Simulation summary

We ran DFT (r2SCAN) on Np (P4/nmm, #129) (+1% biaxial strain in the (001) plane) and found that its density of states within about 0.2 eV of the Fermi level is 1.981 states/eV per atom, its mean Fermi velocity is 2.205 10⁵ m/s, its energy relative to the unstrained cell is 6.432 meV/atom and its mean in-plane stress, positive in tension is 5.225 GPa. We ran r2SCAN-L on Ta4ReSe10 (Cm, #8) (remark: doubtful: it includes the strain energy of another functional's geometry) and found that its formation energy is -0.80 eV per atom. When ZrNb2ReS8 (P3m1, #156) is calculated with r2SCAN+D3(BJ), the volume is 19.7 Å³ per atom. When InGaAlN3 (I4mm) is calculated with PET-MAD-S 1.6 (machine-learned potential), the lowest optical phonon at the zone centre (negative if imaginary) is 101.9 cm⁻¹.